{"formula": "Ge_Nb defect 0.7 Å beneath the Si-terminated (10-12) surface of NbSi2", "case": "germanium relaxes away from the ideal site", "xc": "RPBE on rescaled rev-vdW-DF2 geometries", "remark": "the same calculation in rev-vdW-DF2 missed its lab check on pure metals; a host atom moved far off its site", "substitution energy (Ge taken from solid Ge, Nb returned to solid Nb) [eV]": 1.93, "segregation energy (from the like site 4.1 Å deep, negative if this site is favored) [eV]": -2.38}
{"formula": "W_Si defect 0.4 Å beneath the Sc-terminated (010) surface of ScSi", "case": "axes c < a < b", "xc": "BEEF-vdW on rescaled rev-vdW-DF2 geometries", "remark": "the same calculation in rev-vdW-DF2 missed its lab check on pure metals", "substitution energy (W taken from solid W, Si returned to solid Si) [eV]": 3.63}